1. Hf2NbGa (#123): DFT-r2SCAN (remark: doubtful) unscreened plasma frequency along c 3.254 eV, ρλ along the c-axis 18.44 10⁻¹⁶ Ω m²